Calculated properties

We ran CCSD(T)//ωB97X-D3(BJ) on the gas-phase ligand exchange TaI5 + SiCl4 → TaClI4 + SiCl3I (remark: not checked against measurements) and found that its 298 K reaction enthalpy is 9.5 kJ/mol. We ran ωB97M-V//ωB97X-D3(BJ) on IrCl(CO)₃ + CH₃ → Ir(CO)₃ + CH₃Cl (abstraction, gas phase) (remark: this method missed its lab check on transition metals' reaction enthalpies; strong spin-orbit coupling is left out) and found that its 298 K reaction enthalpy is 36.2 kJ/mol, its reaction Gibbs energy ΔrG at 100 °C and 1 bar is 31.0 kJ/mol, its reaction Gibbs energy ΔrG at 200 °C and 1 bar is 29.8 kJ/mol, its reaction Gibbs energy ΔrG at 300 °C and 1 bar is 28.8 kJ/mol and its reaction Gibbs energy ΔrG at 400 °C and 1 bar is 27.9 kJ/mol.